First-principles data

When In3Ti10Sb3 (P-62m) is calculated with DFT-r2SCAN, the bulk modulus K is 113 GPa.
When Sn3In8Sr3 (Immm) is calculated with Meep, on r²SCAN+rVV10, the WGP ER (λ = 193 nm) is 3.6 dB and the WGP transmission T (λ = 193 nm) is 26 %.
When MnTaP (Pnma) is calculated with DFT-r2SCAN, the shear modulus is 126 GPa and the Young's modulus is 312 GPa.
We ran DFT-r2SCAN on a (001) slab of Al10Os2Lu (Cmcm) and found that its surface formation energy is 1.4 J/m^2.
We ran G0W0@r²SCAN (with r²SCAN's spin-orbit coupling added) on rock-salt BaO (Fm-3m) and found that its theoretical Eg^dir (G0W0+SOC) is 3.87 eV and its theoretical Eg,dir − Eg (G0W0+SOC) is 0.00 eV.
When K2Cu3Ge5O14 (P-1) is calculated with Boltzmann equation in r²SCAN+U, the off-diagonal share of the phonon thermal conductivity at room temperature in an r2SCAN+U BTE calculation is 21.00 % and the mean relative phonon linewidth at room temperature (BTE, r2SCAN+U) is 3.50 %.
When double perovskite ScSr2SbO6 (P21/c) is calculated with r²SCAN+rVV10, the net magnetic moment μ is 0.0 μB per atom.
We ran isotropic Eliashberg theory in r²SCAN on antiperovskite InSc3N and found that its r2SCAN superconducting transition temperature from isotropic Eliashberg theory including any spin-orbit correction is 0.0 K.
We ran HSE06 with spin-orbit coupling where it matters, over all directions on TiPb3O5 (P21) (carriers: electrons) and found that its electron band mass is 1.56 m_e.
When corundum-type Ti2O3 (R-3c) (wavelength: 1000, thickness: 10) is calculated with DFT-r2SCAN (remark: only rough, in a semimetal), the middle principal plasma frequency normalised by the highest is 1.
When GaCdPS (R3m) is calculated with DD-RSH-CAM with spin-orbit coupling, the theoretical Eg^dir − Eg (DD-RSH-CAM) is 0.00 eV.
We ran anisotropic Eliashberg theory in r²SCAN on Ag7Cs3 (Cmmm) and found that its anisotropic Migdal–Eliashberg critical temperature Tc (r²SCAN, SOC-corrected where applicable) is 0.0 K.
When Y3N2 (R-3m) is calculated with optB86b-vdW, the net magnetic moment μ is 0.0 μB per atom.
We ran DFT-HSE06 on AlCdCuTe3 (Cc) (temperature: 300) and found that its lattice thermal conductivity (LTC) along the highest-LTC direction, HSE06-BTE, 300 K is 4.64 W m-1 K-1, its average isotopically pure lattice thermal conductivity at room temperature (BTE, HSE06) is 4.26 W m-1 K-1, its proportion of heat-carrying phonon scattering due to 4-phonon interactions at room temperature (Peierls-Boltzmann equation, HSE06 hybrid functional) is 14.0 %, its Λ50 at room temperature (phonon BTE, HSE06) is 168.7 nm, its lattice thermal conductivity along the a axis at room temperature from the Boltzmann transport equation with HSE06 is 4.34 W m-1 K-1 and its lattice contribution to the thermal conductivity along b at room temperature (Boltzmann transport, HSE06 hybrid functional) is 3.86 W m-1 K-1.
We ran DFT-r2SCAN on Nb8AlC4 (C2/m) and found that its net magnetic moment μ is 0.0 μB per atom.
We ran r²SCAN+rVV10 on Ag3PTe4 (Pmn21) and found that its net magnetic moment μ is 0.0 μB per atom.